* a-Al₂O₃ slab with 7.2 surface OH per nm², reaction [C6H5N]H* + AlMe2(OiPr) → [C6H5N]AlMe(OiPr)* + CH4 (AlMe2(OiPr) = isopropoxodimethylaluminium) at a full inhibitor layer of aniline (bound by aniline + OH* → C6H6N* + H2O; 4.5 per nm²), less one molecule per cell,, surface cell area 1.11 nm², p = 10 Pa: transition-state theory on optB88-vdW//r²SCAN+rVV10 (remark: not checked against measurements; one patch of a glass that a learned potential made; the slab has a lower form; with estimated vibrations) log k (base 10, k in s⁻¹) for the surface reaction from the adsorbed state at 250 °C 3.6
* Cu₂O(100) surface bearing 5.6 bridging OH groups per nm², representing the native oxide of copper, reaction O-H* + Ru(tmm)(CO)3 → O-Ru(CO)3(tmm·H)* (Ru(tmm)(CO)3 = tricarbonyl(trimethylenemethane)ruthenium) at a full inhibitor layer of acetic acid (bound by AcOH + OH* → C2H3O2* + H2O; 5.6 per nm²), less one molecule per cell,, surface cell area 1.43 nm², p = 10 Pa: transition-state theory on rev-vdW-DF2//r²SCAN+rVV10 (remark: not checked against measurements; other bonds change too; with estimated vibrations) log k (base 10, k in s⁻¹) for the surface reaction from the adsorbed state at 250 °C -6.0
* bare Mo(110), reaction Mo(MeCp)(CO)2(NO) → O* + C8H7MoNO2* (Mo(MeCp)(CO)2(NO) = dicarbonyl(methylcyclopentadienyl)(nitrosyl)molybdenum) at a full inhibitor layer of (dimethylamino)trimethylsilane (bound by SiMe3(NMe2) → SiC5H14N* + ½ H2; 2.0 per nm²), less one molecule per cell,, 1.54 nm² cell, gas at 10 Pa: transition-state theory on rev-vdW-DF2//r²SCAN+rVV10 (remark: not checked against measurements; an unconfirmed saddle; with estimated vibrations) log k (base 10, k in s⁻¹) for the surface reaction from the adsorbed state at 250 °C 12.2
* amorphous Si₃N₄ with 4.3 NH₂ and 4.3 NH per 100 Å² of surface, reaction Ru(tmm)(CO)3 → Ru(tmm)(CO)2* + CO (Ru(tmm)(CO)3 = tricarbonyl(trimethylenemethane)ruthenium) at a full inhibitor layer of 2,2,6,6-tetramethyl-3,5-heptanedione (enol) (bound by Hthd + NH2* → C11H19O2* + NH3; 1.7 per nm²), surface cell area 1.16 nm², p = 10 Pa: transition-state theory on optB88-vdW//r²SCAN+rVV10 (remark: not checked against measurements; from a constrained structure, not a true saddle; its edge-sharing tetrahedra may be unusually reactive; one patch of a glass that a learned potential made; the slab has a lower form; with estimated vibrations) log k (base 10, k in s⁻¹) for the surface reaction from the adsorbed state at 250 °C -36.5
* a-Ta₂O₅ slab with 4.7 surface OH per nm², reaction HfCp2Cl2 → Hf(C5H5)2Cl* + Cl* (HfCp2Cl2 = dichlorobis(cyclopentadienyl)hafnium), surface cell area 1.27 nm², p = 10 Pa: transition-state theory on rev-vdW-DF2//r²SCAN+rVV10 (remark: this method missed its lab check on sticking probabilities; one patch of a glass that a learned potential made; the slab has a lower form) log k (base 10, k in s⁻¹) for the surface reaction from the adsorbed state at 250 °C 7.1
* a-SiO₂ slab with 4.1 surface OH per nm², reaction [CH3O3S]* + HfCl4 → Cl* + [CH3O3S]HfCl3 at a full inhibitor layer of methanesulfonic acid (bound by MeSO3H + OH* → CH3SO3* + H2O; 3.4 per nm²), less one molecule per cell,, surface cell area 1.45 nm², p = 10 Pa: transition-state theory on HSE06-D3(BJ)//r²SCAN+rVV10 (remark: not checked against measurements; an unconfirmed saddle; one patch of a glass that a learned potential made; the slab has a lower form; with estimated vibrations) log k (base 10, k in s⁻¹) for the surface reaction from the adsorbed state at 250 °C 1.0
* pristine (100) surface of TiN, reaction RuO4 → RuO3* + O* at a full inhibitor layer of benzotriazole (bound by benzotriazole → C6H4N3* + ½ H2; 5.0 per nm²), surface cell area 1.78 nm², p = 10 Pa: transition-state theory on rev-vdW-DF2//r²SCAN+rVV10 (remark: not checked against measurements; from a constrained structure, not a true saddle; the adsorbed precursor is ionized, so this holds only at about one per cell; the top may be a constrained point on the way into the layer; with estimated vibrations) log k (base 10, k in s⁻¹) for the surface reaction from the adsorbed state at 250 °C -18.5
* bare W(110) slab, reaction Ru(tmm)(CO)3 → C7H5O3Ru* + H* (by C-H scission; Ru(tmm)(CO)3 = tricarbonyl(trimethylenemethane)ruthenium) at a full inhibitor layer of butanal (bound by butanal → C4H7O* + ½ H2; 4.0 per nm²), less one molecule per cell,, surface cell area 1.48 nm², p = 10 Pa: transition-state theory on optB88-vdW//r²SCAN+rVV10 (remark: not checked against measurements; from a constrained structure, not a true saddle; the inhibitors move aside, over an unknown barrier; the top may be a constrained point on the way into the layer; with estimated vibrations) log k (base 10, k in s⁻¹) for the surface reaction from the adsorbed state at 250 °C -0.8
* bare Ru(0001) slab, reaction [C2H5O]* + Hf(NMe2)4 → NMe2* + [C2H5O]Hf(NMe2)3 (Hf(NMe2)4 = tetrakis(dimethylamido)hafnium) at a full inhibitor layer of ethanol (bound by EtOH → C2H5O* + ½ H2; 5.7 per nm²), less one molecule per cell,, surface cell area 1.57 nm², p = 10 Pa: transition-state theory on rev-vdW-DF2//r²SCAN+rVV10 (remark: not checked against measurements; from a constrained structure, not a true saddle; the top may be a constrained point on the way into the layer; with estimated vibrations) log k (base 10, k in s⁻¹) for the surface reaction from the adsorbed state at 250 °C -1.4
* a-HfO₂ slab with 6.7 surface OH per nm², reaction O-[C3H9Si]* + Hf(MeCp)2Me2 → O-Hf(MeCp)2Me* + [C3H9Si]Me (Hf(MeCp)2Me2 = dimethylbis(methylcyclopentadienyl)hafnium) at a full inhibitor layer of (dimethylamino)trimethylsilane (bound by SiMe3(NMe2) + H* → SiC3H9* + C2H7N; 2.5 per nm²), surface cell area 1.19 nm², p = 10 Pa: transition-state theory on HSE06-D3(BJ)//r²SCAN+rVV10 (remark: not checked against measurements; from a constrained structure, not a true saddle; one patch of a glass that a learned potential made; with estimated vibrations) log k (base 10, k in s⁻¹) for the surface reaction from the adsorbed state at 250 °C -25.5
* H-passivated Si(100)-2×1 with each dimer atom bonded to one H, reaction Hacac → C5H8O2* (in which the surface's Si-Si bond parts; Hacac = acetylacetone (enol)), surface cell area 1.18 nm², p = 10 Pa: transition-state theory on optB88-vdW//r²SCAN+rVV10 (remark: r2SCAN+rVV10 missed its lab check on sticking probabilities; with estimated vibrations) log k (base 10, k in s⁻¹) for the surface reaction from the adsorbed state at 250 °C -1.9
* bare Cu(111) slab, reaction Hf(MeCp)2Me(OMe) → Hf(MeCp)2(OMe)* + Me* (Hf(MeCp)2Me(OMe) = methoxo(methyl)bis(methylcyclopentadienyl)hafnium) at a full inhibitor layer of acetic acid (bound by AcOH → C2H3O2* + ½ H2; 6.7 per nm²), less one molecule per cell,, surface cell area 1.48 nm², p = 10 Pa: transition-state theory on optB88-vdW//r²SCAN+rVV10 (remark: not checked against measurements; an unconfirmed saddle; the inhibitors move aside, over an unknown barrier; with estimated vibrations) log k (base 10, k in s⁻¹) for the surface reaction from the adsorbed state at 250 °C -2.2
* amorphous TiO2 with 4.1 OH per nm², reaction BuPO3H2 → O2P(OH)Bu* + H* (by O-H scission; BuPO3H2 = butylphosphonic acid), 1.46 nm² cell, gas at 10 Pa: transition-state theory on ωB97M-V//r²SCAN+rVV10 (remark: r2SCAN+rVV10 missed its lab check on sticking probabilities; one patch of a glass that a learned potential made) log k (base 10, k in s⁻¹) for the surface reaction from the adsorbed state at 250 °C 9.5
* amorphous MoO₃ surface bearing 4.1 OH groups per square nanometer, a model of the native oxide on Mo metal, reaction aniline → NHPh* + H* (by N-H scission), surface cell area 1.46 nm², p = 10 Pa: transition-state theory on rev-vdW-DF2//r²SCAN+rVV10 (remark: this method missed its lab check on sticking probabilities; a spin crossing wasn't calculated; an electron probably moves on adsorption; its electronic state is in doubt; one patch of a glass that a learned potential made; the adsorbed molecule is an ion; the path was followed in a higher electronic state; with estimated vibrations) log k (base 10, k in s⁻¹) for the surface reaction from the adsorbed state at 250 °C 1.1